Within optB88-vdW, a 2D slab of ScGe2SbS5 (space group P3m1, No. 156) (1 monolayer) is found to have a hole mass (harmonic mean over directions) of 0.645 m_e.